DFT results

We ran HSE06 on calcium metaniobate [P-31m] and found that its calculated bandgap energy is 5.17 eV.

We ran r2SCAN on ScRh<sub>4</sub>CuAl<sub>2</sub> [P4/mmm] and found that its nearest-neighbour Rh–Al distance is 2.58 Å, its nearest-neighbour Rh–Cu distance is 2.58 Å and its nearest-neighbour Sc–Rh distance is 2.65 Å.

We ran r2SCAN+U on CaMg14VO16 [Pmmm] and found that its largest magnetic moment from the spin density integrated over an atomic sphere is 2.15 μ_B.

We ran r2SCAN on Sr<sub>2</sub>Cu<sub>4</sub>BiSb<sub>3</sub> [P-4m2] and found that its R(450 nm) is 50 %, its R(550 nm) is 42 %, its R(633 nm) is 34 % and its R(650 nm) is 31 %.

We ran r2SCAN+rVV10 on Fr2Rb2CuO2 [C2/m] and found that its nearest-neighbour Cu–O distance is 1.80 Å, its nearest-neighbour Rb–O distance is 2.77 Å and its nearest-neighbour Fr–O distance is 2.97 Å.

We ran r2SCAN+rVV10 on Y<sub>6</sub>Sb<sub>5</sub>Se [C2/m] and found that its ε<sub>2</sub> at 0.5 eV excluding the intraband (Drude) term is 1.1, its ε<sub>2</sub> at 0.75 eV excluding the intraband (Drude) term is 0.33, its ε<sub>2</sub> at 1 eV excluding the intraband (Drude) term is 1.3, its ε<sub>2</sub> at 1.25 eV excluding the intraband (Drude) term is 6.3, its ε<sub>2</sub> at 1.5 eV excluding the intraband (Drude) term is 7.6 and its ε<sub>2</sub> at 2 eV excluding the intraband (Drude) term is 11.

We ran r2SCAN on Cu<sub>2</sub>ZnGeTe<sub>2</sub>S<sub>2</sub> [Fmm2] and found that its stiffness matrix element C<sub>11</sub> is 106 GPa, its stiffness matrix element C<sub>12</sub> is 27.5 GPa, its stiffness matrix element C<sub>13</sub> is 52.2 GPa, its stiffness matrix element C<sub>22</sub> is 125 GPa, its stiffness matrix element C<sub>23</sub> is 50.3 GPa and its stiffness matrix element C<sub>33</sub> is 91.0 GPa.

When ScMoN<sub>2</sub> [R-3m] is calculated with r2SCAN, the bare plasma frequency ω<sub>pl</sub> is 3.44 eV, the r.m.s. Fermi speed is 4.67 ×10⁵ m/s, the bulk resistivity × electron mean free path is 20.8 ×10⁻¹⁶ Ω m², the smallest principal plasma frequency is 1.38 eV, the Drude plasma energy (maximum over directions) is 4.10 eV and the resistivity × MFP along the best axis is 14.8 ×10⁻¹⁶ Ω m².

When Na<sub>3</sub>VOS<sub>3</sub> [Pnma] is calculated with r2SCAN+SOC, the spin-orbit-induced spin splitting in the valence band is 0.00 meV, the valence-band linear Rashba/Dresselhaus spin-splitting coefficient is 0.00 eV Å, the spin-orbit-induced spin splitting in the conduction band is 0.00 meV and the conduction band spin splitting parameter α<sub>c</sub> is 0.00 eV Å.

When Mg<sub>4</sub>In<sub>2</sub>Ga<sub>5</sub> [P2/m] is calculated with r2SCAN, the hyperbolic spectral bandwidth Δ(ħω) is 0.00 eV and the mean interband ε″ (800–2500 nm) is 88.

When Ti<sub>5</sub>AgSn<sub>3</sub> [P6<sub>3</sub>/mcm] is calculated with r2SCAN, the DOS(E<sub>F</sub>) is 0.62 per eV per atom.

We ran r2SCAN+rVV10 on 3R-tantalum disulfide and found that its bulk modulus is 54 GPa.

When YRh<sub>4</sub>Ga<sub>2</sub>Al [R-3m] is calculated with r2SCAN, the nearest-neighbour Rh–Al distance is 2.46 Å, the nearest-neighbour Rh–Ga distance is 2.58 Å and the nearest-neighbour Y–Rh distance is 2.79 Å.

When BaIrPdIn<sub>2</sub> [P4/nmm] is calculated with r2SCAN, the Ba 5d partial density of states at the Fermi level per eV per Ba atom is 0.44, the Ir 5d partial density of states at the Fermi level per eV per Ir atom is 0.61, the Pd 4d partial density of states at the Fermi level per eV per Pd atom is 0.21, the In 5s partial density of states at the Fermi level per eV per In atom is 0.085 and the In 5p partial density of states at the Fermi level per eV per In atom is 0.59.

We ran r2SCAN on TiCr<sub>2</sub>B<sub>4</sub> [Immm] and found that its volume-normalised absorption cross-section of a small spherical particle in water over 400–700 nm is 14 μm²/μm³ and its volume-normalised absorption cross-section of a small spherical particle in water over 700–1350 nm is 4.6 μm²/μm³.

When TaNb<sub>2</sub>Sn [P4/mmm] is calculated with r2SCAN, the CIE L* is 78, the color coordinate a* is 1, the CIE b* is -1 and the chroma in the CIE L*a*b* colour space is 1.

When chromium disilicide [Fddd] is calculated with r2SCAN shifted to the HSE06 gap, the refractive index in the long-wavelength limit is 4.91, the high-frequency dielectric constant is 24.1, the real refractive index (589 nm) is 5.12, the long-wavelength birefringence is 0.817, the birefringence (λ = 589 nm) is 1.139 and the absorption threshold for vertical transitions at α = 1 μm⁻¹ is 1.10 eV. Experimentally, CrSi2 (P6222) has a refractive index of 0.946 (at 163.1 nm, polycrystalline film, synchrotron ellipsometry) and an electronic permittivity of 28.1.

When LaRhGe [P2<sub>1</sub>/c] is calculated with r2SCAN, the ε<sub>2</sub> at 3 eV excluding the intraband (Drude) term is 16 and the ε<sub>2</sub> at 5 eV excluding the intraband (Drude) term is 9.0.

When Na<sub>2</sub>Ti<sub>3</sub>Cl<sub>8</sub> [C2/m] is calculated with HSE06, the calculated bandgap energy is 2.60 eV.

When SrAg2BS4 [I-42m] is calculated with r2SCAN, the average Bader volume per Ag atom is 19.6 Å3, the average Bader volume per Sr atom is 18.3 Å3, the average Bader volume per B atom is 3.7 Å3 and the average Bader volume per S atom is 23.8 Å3.

We ran r2SCAN on ScFe2Si2 [I4/mmm] and found that its Curie temperature (Tc) is 975 K, its mean-field transition temperature T<sub>MF</sub> is 1650 K, its Curie–Weiss θ is 1650 K and its spin wave (SW) bandwidth W<sub>SW</sub> is 793 meV.

We ran r2SCAN on Cu<sub>4</sub>AuBi [F-43m] and found that its ε<sub>2</sub> at 3 eV excluding the intraband (Drude) term is 13 and its ε<sub>2</sub> at 5 eV excluding the intraband (Drude) term is 6.1.

We ran r2SCAN+rVV10 on CeBr4 [C2/m] and found that its CB effective mass m<sub>n</sub>* within the layers is 43 m_e, its conduction-band density-of-states effective mass is 40 m_e, its effective density of states in the conduction band at 300 K is 6.3e+21 cm^-3, its spacing of the two lowest CBs is 0.00 eV, its m<sub>h</sub>* is 3.5 m_e and its hole effective mass parallel to the layers is 3.0 m_e.

We ran r2SCAN+rVV10 on vanadium diselenide [R-3m] and found that its nearest-neighbour V–Se distance is 2.49 Å.